Computed values

N2OSi2 in Cmc2_1, No. 36, -4.5% biaxial strain in the (001) plane; PBE+D3(BJ); calculated Eg (direct) 5.758 eV